formula & case & functional & remark & initial-state part of the Pt 4f7/2 shift (relative to Pt bonded to 8 C in gaseous Pt(MeCp)Me3, after adding the adsorbate-free surface's work function) [eV] \\
\hline
clean Rh(111) & Pt atom (in C8H13Pt; bonded to 7 C) of the adsorbed product of the step Pt(MeCp)Me3 → Pt(MeCp)Me2* + Me*, surface concentration Γ = 1.01 nm⁻² & r2SCAN ΔSCF on r2SCAN+rVV10 geometries & not checked against measurements; the product may have lower forms; about the mean of a spin-split line; less sure for a transition metal in a compound & 1.01 \\